Calculated properties

In2ScTi5Ag4 in #139 by SevenNet-0 (machine-learned potential) -> B_0 93 GPa
Sr3Sc2O6 in #139 by DFT-PBEsol -> B_0 112 GPa